{"formula": "Pd5HgAs", "sg": "P4/mmm", "xc": "PBEsol + SOC", "electrical resistivity along the a axis at 300 K [uOhm cm]": 9.2, "ρc(300 K) [uOhm cm]": 8.8}
{"formula": "Ba3MnSb2O9", "sg": "C2/c", "xc": "r²SCAN+U", "energy above the ground-state hull [meV/atom]": 0.0, "D_calc [g/cm^3]": 6.40, "SOC-corrected formation energy [eV/atom]": -2.475}
{"formula": "SnP2Se3S3", "sg": "R3", "xc": "r²SCAN + SOC", "remark": "The undoped crystal's own electrons and holes change the coefficient by 10 μV/K or more up to 10¹⁸ per cm³ at 900 K, and the second set's often at heavier doping and lower temperature too. Those values hang on the gap, and on giving electrons and holes the same relaxation time. r2SCAN usually makes a gap too narrow. HSE06 gives these bands a gap of 1.51 eV", "intrinsic electron or hole concentration at 600 K [cm⁻³]": 5.2e+15, "intrinsic electron or hole concentration at 900 K [cm⁻³]": 3.9e+17}
{"formula": "CuCdAlTe3", "sg": "Cm", "xc": "r²SCAN+rVV10 and r²SCAN", "remark": "signs depend on the cell's orientation", "piezoelectric stress coefficient e11 [C/m²]": 0.10, "piezoelectric stress coefficient e12 [C/m²]": -0.04, "piezoelectric stress coefficient e13 [C/m²]": -0.01, "piezoelectric stress coefficient e15 [C/m²]": -0.02, "piezoelectric stress coefficient e24 [C/m²]": 0.01, "piezoelectric stress coefficient e26 [C/m²]": -0.03}
{"formula": "KPrPdO3", "sg": "C2/m", "xc": "r²SCAN", "rms vibrational amplitude of K in the a direction at 298 K [Å]": 0.104, "RMS atomic displacement (K, b axis, 298 K) [Å]": 0.126, "K c-axis RMS displacement at 298 K [Å]": 0.106, "rms vibrational amplitude of Pr in the a direction at 298 K [Å]": 0.063, "RMS atomic displacement (Pr, b axis, 298 K) [Å]": 0.070, "Pr c-axis RMS displacement at 298 K [Å]": 0.091}
{"formula": "MgHgSn2P4", "sg": "I-4", "xc": "r²SCAN+rVV10", "calculated minimum direct energy gap [eV]": 0.98, "bandgap calculated with spin–orbit coupling (SOC) [eV]": 0.96}
{"formula": "Nd2MgSnO6", "sg": "P21/c", "xc": "r²SCAN", "volume [Å^3/atom]": 12.7}
{"formula": "CuSnIrS4", "sg": "Imma", "xc": "r²SCAN + SOC", "remark": "The undoped crystal's own electrons and holes change the coefficient by 10 μV/K or more up to 10¹⁹ per cm³ at 900 K, and the second set's often at heavier doping and lower temperature too. Those values hang on the gap, and on giving electrons and holes the same relaxation time. r2SCAN usually makes a gap too narrow. HSE06 gives these bands a gap of 1.54 eV", "intrinsic electron or hole concentration at 600 K [cm⁻³]": 9.8e+15, "intrinsic electron or hole concentration at 900 K [cm⁻³]": 4.5e+17}
{"formula": "beta-YF3", "case": "p-type carriers", "xc": "r²SCAN + SOC", "remark": "The holes are so heavy that they may hop rather than move in bands, which the calculation assumes", "thermopower S with 1e+18 carriers/cm³ at 600 K [μV/K]": 886, "thermopower S with 1e+19 carriers/cm³ at 600 K [μV/K]": 687, "thermopower S with 1e+20 carriers/cm³ at 600 K [μV/K]": 489, "thermopower S with 1e+21 carriers/cm³ at 600 K [μV/K]": 290}
{"formula": "NaCaVO4", "sg": "Cmcm", "case": "T = 300 K", "xc": "r²SCAN", "lattice thermal conductivity along the a axis [W m-1 K-1]": 2.6, "b-axis lattice thermal conductivity [W m-1 K-1]": 2.4, "lattice thermal conductivity along [001] [W m-1 K-1]": 3.6}
{"formula": "MnFeSe2", "sg": "P-4m2", "case": "T = 300 K", "xc": "r²SCAN+rVV10", "median free path of the heat carriers [nm]": 55, "thermal-conductivity-weighted median phonon group velocity [km/s]": 1.8, "median τ of heat-carrying phonons [ps]": 28}
{"formula": "CsPdTe", "sg": "C2/m", "case": "at 300 K", "xc": "r²SCAN+rVV10", "frequency at which the normalised accumulated lattice thermal conductivity reaches 50% [cm⁻¹]": 28, "frequency at which the normalised accumulated lattice thermal conductivity reaches 90% [cm⁻¹]": 144}
{"formula": "olivine FePO4", "sg": "Pnma", "case": "at 300 K", "xc": "r²SCAN+U", "κph [W m-1 K-1]": 8.3, "isotopically pure lattice thermal conductivity [W m-1 K-1]": 8.3, "lattice contribution to the thermal conductivity with 100 nm grains [W m-1 K-1]": 5.1, "lattice thermal diffusivity [mm²/s]": 3.5, "ρc_v [MJ/(m³ K)]": 2.36, "heat-capacity-weighted relative anharmonic linewidth (% of phonon frequency)": 1.7}
{"formula": "InAlS3", "sg": "Cmc2_1", "case": "free carriers (electrons)", "xc": "r²SCAN + SOC", "thermopower S with 1e+18 carriers/cm³ at 300 K [μV/K]": -374, "thermopower S with 1e+19 carriers/cm³ at 300 K [μV/K]": -191, "thermopower S with 1e+20 carriers/cm³ at 300 K [μV/K]": -94, "thermopower S with 1e+21 carriers/cm³ at 300 K [μV/K]": -60}
{"formula": "BaAg2SnSe4", "sg": "I222", "xc": "r²SCAN+rVV10 and r²SCAN", "position of the strongest infrared absorption band [cm⁻¹]": 237, "maximum IR mode intensity [km/mol]": 167, "IR intensity summed over all modes [km/mol]": 1066, "highest LO frequency of the IR-active modes [cm⁻¹]": 249}
{"formula": "CoB", "sg": "Pnma", "case": "T = 300 K", "xc": "r²SCAN", "κph [W m-1 K-1]": 37, "isotopically pure lattice thermal conductivity [W m-1 K-1]": 37, "lattice contribution to the thermal conductivity with 100 nm grains [W m-1 K-1]": 22, "lattice thermal diffusivity [mm²/s]": 9.4, "ρc_v [MJ/(m³ K)]": 3.91, "heat-capacity-weighted relative anharmonic linewidth (% of phonon frequency)": 0.71, "measured": "thermal conductivity 17 W/(m K)"}